Simulation summary

| compound | case | theory | remark | log10 of k in 1/s for the activated step at a temperature of 400 °C | log10 of k in 1/s for the activated step at a temperature of 600 °C | log10 of k in 1/s for the activated step at a temperature of 800 °C | log10 of k in 1/s for the activated step at a temperature of 1000 °C |
|---|---|---|---|---|---|---|---|
| otherwise clean Si(001)-2×1, strained by −3.0% in its plane | reaction SiH2Cl* → SiH2* + Cl* (decomposition of an adsorbed fragment; the group's Cl moves to a surface Si atom that is three or more bonds from its site, and its Si atom bonds to a surface Si atom that is two bonds from its site) at the two atoms of one dimer (Si-SiH2Cl and Si-Cl), 2.22 nm² cell | transition-state theory on r2SCAN+rVV10 | this method missed its lab check on barriers; a state with two lone dangling bonds may have a lower, spin-polarized form | 8.1 | 8.9 | 9.4 | 9.8 |